[RPBE//rev-vdW-DF2] splitting of the cyclic adsorbate CH2CHCHCHCHCH into adsorbed C6H6 and one hydrogen adatom on the (211) face of rhodium: Ea from the adsorbed reactant = 0.50 eV
[r2SCAN+rVV10//rev-vdW-DF2] the reaction CHCCCCH* → CHCCC* + CH* on Mo(110) (remark: the same calculation in rev-vdW-DF2 missed its lab check): Ea from the adsorbed reactant = 0.53 eV
[optB88-vdW//rev-vdW-DF2] reaction Ru(C2H5)Cp(CO)2* → RuCp(CO)2* + C2H5* on Ru(0001) precovered with 1.3 (Cp) per nm², 1.59 nm² cell (remark: the same calculation in rev-vdW-DF2 missed its lab check on clean surfaces' barriers): Ea from the adsorbed reactant = 0.50 eV, transition-state energy relative to the gas-phase reactant = -2.20 eV, ETS(covered) − ETS(clean), both relative to the gas phase = -0.04 eV
[rev-vdW-DF2] the reaction CH3CH(CH3)NCCH2* → CH3C(CH3)NCCH2* + H* on Ni/Si-terminated NiSi(111) (remark: this method missed its lab check): Ea from the adsorbed reactant = 1.03 eV, transition-state energy relative to the gas-phase reactant = -1.65 eV
[rev-vdW-DF2] reaction Mo(HN(CH3)2)(N(CH3)2)N* → Mo(N(CH3)2)N* + HN(CH3)2* on Mo/N-terminated β-Mo2N(001) (remark: this method missed its lab check): Ea from the adsorbed reactant = 1.07 eV
[optB88-vdW//rev-vdW-DF2] *Ti(NH)F3 → *Ti(NH)F2 + *F on the N/Ti-terminated TiN(100) facet (remark: the same calculation in rev-vdW-DF2 missed its lab check): Ea from the adsorbed reactant = 1.62 eV
[rev-vdW-DF2] splitting of adsorbed CH3C(CH2)CH3 into adsorbed CH3C(CH)CH3 and one hydrogen adatom on the silicon-terminated (10-11) plane of hexagonal MoSi2 (remark: this method missed its lab check): Ea from the adsorbed reactant = 0.69 eV, transition-state energy relative to the gas-phase reactant = -0.63 eV
[optB88-vdW//rev-vdW-DF2] N(CH3)3(a) → CH3N(CH2)CH3(a) + H(a) on the Ir(111) facet (remark: the same calculation in rev-vdW-DF2 missed its lab check): Ea from the adsorbed reactant = 0.88 eV, transition-state energy relative to the gas-phase reactant = -0.59 eV